Computed values

vdW-DF-C09 gives Zr2SSe2Te (Pm) (remark: doubtful) an electronic DOS in a window of about ±0.2 eV centered on the Fermi energy of 0.142 states/eV per atom.
r2SCAN predicts that the (0001) surface of Hg3Li (P63/mmc) (9.6 Å film) (remark: doubtful) has an electronic DOS in a window of about ±0.2 eV centered on the Fermi energy of 0.486 states/eV per atom.
When Co (phase not stated) is measured, the ordered moment is 1.71 μB (for Co, net of 3d and 4s parts, neutron diffraction). r2SCAN predicts that dhcp Co has an electronic DOS in a window of about ±0.2 eV centered on the Fermi energy of 0.681 states/eV per atom, an avg. Fermi velocity v_F of 4.018 10⁵ m/s, a spin polarization near the Fermi level of -63.02 % and a maximum local spin moment of 1.824 Bohr magnetons.
PW91 predicts that the (100) Ni3Fe surface (Pmmn, No. 59) (8.0-Å-thick slab) has an electronic DOS in a window of about ±0.2 eV centered on the Fermi energy of 1.017 states/eV per atom, a spin polarization near the Fermi level of -68.82 % and a maximum local spin moment of 2.918 Bohr magnetons.
LDA predicts that Pt2GeSi (Pmn21, No. 31) has an electronic DOS in a window of about ±0.2 eV centered on the Fermi energy of 0.229 states/eV per atom.
r2SCAN predicts that the (001) surface of Ta4InTe4Se4 (F-43m) (5.6 Å film) has an electronic DOS in a window of about ±0.2 eV centered on the Fermi energy of 0.696 states/eV per atom.
LDA gives the (100) NbW3C4 surface (Imm2, No. 44) (7.4-Å-thick slab) an electronic DOS in a window of about ±0.2 eV centered on the Fermi energy of 0.579 states/eV per atom.
RPBE predicts that the (0001) Li3Ag surface (P63/mmc, No. 194) (4.6-Å-thick slab) has an electronic DOS in a window of about ±0.2 eV centered on the Fermi energy of 0.487 states/eV per atom.
PBE gives the (110) tetragonal LaC2 surface (5.6-Å-thick slab) an electronic DOS in a window of about ±0.2 eV centered on the Fermi energy of 0.318 states/eV per atom.
PBE predicts that the (110) B2 NiAl surface (Pm-3m, No. 221) (6.1-Å-thick slab) has an electronic DOS in a window of about ±0.2 eV centered on the Fermi energy of 0.517 states/eV per atom.
r2SCAN predicts that Ag2CuSn (P21/m, No. 11) has an electronic DOS in a window of about ±0.2 eV centered on the Fermi energy of 0.236 states/eV per atom.
PBEsol predicts that the (001) C11b WSi2 surface (15.7-Å-thick slab) has an electronic DOS in a window of about ±0.2 eV centered on the Fermi energy of 0.380 states/eV per atom.
PBEsol predicts that the (001) surface of WMo2 (Fmmm) (13.4 Å film) has an electronic DOS in a window of about ±0.2 eV centered on the Fermi energy of 0.758 states/eV per atom.
LDA predicts that the (100) Ti2Mo2CN3 surface (Imm2, No. 44) (7.2-Å-thick slab) has an electronic DOS in a window of about ±0.2 eV centered on the Fermi energy of 0.522 states/eV per atom.
PBEsol predicts that the (10-10) surface of hcp Ni (P63/mmc) (10.6 Å film) has an electronic DOS in a window of about ±0.2 eV centered on the Fermi energy of 1.911 states/eV per atom, a spin polarization near the Fermi level of -82.67 % and a maximum local spin moment of 0.696 Bohr magnetons.
PBEsol predicts that the (11-20) surface of LuLa (P-6m2) (10.6 Å film) has an electronic DOS in a window of about ±0.2 eV centered on the Fermi energy of 1.706 states/eV per atom.
PBE predicts that the (110) TiNb2CN2 surface (I4mm, No. 107) (8.8-Å-thick slab) has an electronic DOS in a window of about ±0.2 eV centered on the Fermi energy of 0.492 states/eV per atom.
PBEsol gives the (110) NiCu surface (C2/m, No. 12) (9.5-Å-thick slab) an electronic DOS in a window of about ±0.2 eV centered on the Fermi energy of 1.200 states/eV per atom, a spin polarization near the Fermi level of -62.19 % and a maximum local spin moment of 0.525 Bohr magnetons.
RPBE predicts that the (0001) hcp Ag surface (9.4-Å-thick slab) has an electronic DOS in a window of about ±0.2 eV centered on the Fermi energy of 0.291 states/eV per atom.
PBEsol gives Au2Cu (P-3m1, No. 164) an electronic DOS in a window of about ±0.2 eV centered on the Fermi energy of 0.283 states/eV per atom and an avg. Fermi velocity v_F of 11.47 10⁵ m/s.
PBEsol gives PtPdSi2 (Pmn21) an electronic DOS in a window of about ±0.2 eV centered on the Fermi energy of 0.231 states/eV per atom, a G_VRH of 75.61 GPa and a Hill-averaged Young's modulus of 199.6 GPa.
r2SCAN+SOC gives Hf2TiCN2 (I4/mmm, No. 139) an electronic DOS in a window of about ±0.2 eV centered on the Fermi energy of 0.264 states/eV per atom.
BLYP predicts that rock-salt HfN has an electronic DOS in a window of about ±0.2 eV centered on the Fermi energy of 0.299 states/eV per atom and an avg. Fermi velocity v_F of 11.13 10⁵ m/s.
PBEsol gives the (10-10) AuFeTe2 surface (P-3m1, No. 164) (3.6-Å-thick slab) (remark: doubtful) an electronic DOS in a window of about ±0.2 eV centered on the Fermi energy of 1.478 states/eV per atom.
r2SCAN gives the (010) facet of nisbite (NiSb2) (6.3-Å-thick slab) an electronic DOS in a window of about ±0.2 eV centered on the Fermi energy of 0.821 states/eV per atom.
r2SCAN gives In6Sn (C2/m) an electronic DOS in a window of about ±0.2 eV centered on the Fermi energy of 0.423 states/eV per atom.
PBE gives the (0001) surface of Mn3Sn (P63/mmc) (6.5 Å film) (remark: doubtful) an electronic DOS in a window of about ±0.2 eV centered on the Fermi energy of 1.223 states/eV per atom.
LDA predicts that MoPt2-type VPt2 (Immm, No. 71) has an electronic DOS in a window of about ±0.2 eV centered on the Fermi energy of 0.722 states/eV per atom and an avg. Fermi velocity v_F of 4.457 10⁵ m/s.
PBE gives the (110) NbC surface (F-43m, No. 216) (6.8-Å-thick slab) an electronic DOS in a window of about ±0.2 eV centered on the Fermi energy of 0.320 states/eV per atom.
PBEsol gives the (001) MnP-type NiSi surface (8.4-Å-thick slab) an electronic DOS in a window of about ±0.2 eV centered on the Fermi energy of 0.526 states/eV per atom.
PBE gives the (100) YPt2Si2 surface (P4/nmm, No. 129) (6.3-Å-thick slab) an electronic DOS in a window of about ±0.2 eV centered on the Fermi energy of 0.707 states/eV per atom.
Experiment gives Fe0.6Ni0.4 (alloy, Fm-3m) an ordered moment of 2.44 μB (polycrystal, for Fe, 298 K, disordered, neutron scattering). PBEsol predicts that Fe3Ni2 (C2/m, No. 12) has an electronic DOS in a window of about ±0.2 eV centered on the Fermi energy of 1.093 states/eV per atom, a spin polarization near the Fermi level of -46.14 % and a maximum local spin moment of 2.507 Bohr magnetons.